Simulation summary

With PET-OMat-S (machine-learned potential), we obtain for the Mn_Rh defect in KRhTe2 in No. 166 (substitution level 1/7) a substitution energy of 0.59 eV.
Calculations on the (001) face of CrCuAl in No. 129 (d_slab = 8.4 Å) with HSE12s yield a work function of 4.79 eV.
Calculations on the Al_Sn defect in TiSnTe4 in No. 82 (substitution level 1/5) with BEEF-vdW (remark: doubtful: it includes the strain energy of another functional's geometry) yield a substitution energy of -0.16 eV.
With HISS, we obtain for the (110) face of ordered Sr0.8Ca0.2O in No. 87 (d_slab = 11.3 Å) a theoretical band gap of 3.86 eV.
With PBEsol+DMFT, we obtain for Ta3NbC5 in No. 8 a theoretical band gap of 0.00 eV.
Calculations on CuAlSTe in No. 9 with rVV10 yield a theoretical widest gap near the Fermi level of 1.264 eV and a theoretical gap between filled and empty levels of 1.264 eV.
Calculations on HfRuRhIn in No. 216 with HSE yield a density of states within about 0.4 eV of the Fermi level of 0.114 states/eV per atom.
With r²SCAN, we obtain for ordered Mg0.8Zn0.2S0.2Te0.2Se0.6 in No. 1 a density of 3.573 g/cm³, a mean distance to the nearest neighbour of 2.491 Å, a lattice constant a of 5.922 Å, a lattice constant b of 7.235 Å, a lattice constant c of 7.263 Å and a mean distance from Se to its 4 nearest neighbours of 2.552 Å.